DFT results

* missing O atom with H added, near the boundary of amorphous HfO2 on amorphous In3GaZn2O8, 6.4 Å into the amorphous In3GaZn2O8 from interface 1: DFT-r2SCAN (remark: one site in one model; shallow levels aren't counted; the passivant doesn't stay bonded at the defect; a nearby site is lower; a lower state of another sort isn't counted) charge state stable throughout the band gap of amorphous In3GaZn2O8 3 e
* a free-standing (011) film of 8 cation layers cut from polar orthorhombic (Pca21) HfO2, polar axis c, at -3% biaxial strain, bare: HSE06 on r²SCAN+rVV10 geometries (remark: not checked against measurements; includes the effect of the field from its faces' net charge; it may have no barrier to the lower form; only metastable) surface excess energy per unit area, averaged over both sides and referenced to the equally strained crystal 2.042 J m⁻², energy relative to the unstrained bulk monoclinic (P21/c) phase 712.7 meV per cation